Computed values

O3-NaCrO2 (R-3m), -2% uniaxial strain along [1-100] / GGA-PBE (remark: not the ground state) / largest single-site spin moment (m_max): 2.700 μ_B